Compound & Space group & Theory & Shortest La–neighbor distance in the first coordination shell [Å] & d$_{max}$ from La to its first coordination shell [Å] \\
\hline
La$_{8}$P$_{4}$Se$_{2}$S & C2/m & DFT-r2SCAN & 2.937 & 3.046 \\
RuLa$_{2}$LiO$_{6}$ & P2$_{1}$/c & DFT-r2SCAN & 2.406 & 2.749 \\
Ga$_{2}$CuPt$_{4}$La & C2/m & DFT-r2SCAN & 3.121 & 3.121 \\
La3Cu2Sn4 & C2/m & DFT-r2SCAN & 3.243 & 3.627 \\
Au$_{2}$Rh$_{3}$IrLa$_{4}$ & Cm & DFT-r2SCAN & 2.880 & 3.476 \\
Ba2LaTaO6 & C2/m & DFT-r2SCAN & 2.383 & 2.390 \\
LaCe2Sn3Bi6 & C2/m & DFT-r2SCAN & 3.426 & 3.557 \\
La3Cu2Zn4 & C2/m & DFT-r2SCAN & 3.129 & 3.720 \\